Calculated properties

[HSEsol] hexagonal Mg3Sc3Zn2Al (P-62m), lattice fixed to that of Mg3Y3Zn2Al: density of states within about 0.2 eV of the Fermi level = 0.414 states/eV per atom
[WC] orthorhombic LuPt (Cmcm): density of states within about 0.2 eV of the Fermi level = 0.625 states/eV per atom, mean Fermi velocity = 5.090 10⁵ m/s
[PBEsol+U] Nd2AuZnSi2 (P-6m2), at 2 GPa: density of states within about 0.2 eV of the Fermi level = 0.631 states/eV per atom, spin polarisation near the Fermi level = 11.05 %, largest spin moment on one atom = 2.958 μB
[DFT-HSE06] monoclinic Nb2TaMo3 (P2/m): density of states within about 0.2 eV of the Fermi level = 0.598 states/eV per atom